According to PBE+D4, the (010) surface plane of InAl₂AsSb₂ in Cm (8.7 Å film) has a CBM depth below vacuum of 3.92 eV. According to DFT-PBEsol, the (010) surface plane of La₂OS₂ in Pnma (8.1 Å film) has an ionization potential (IP) of 4.35 eV.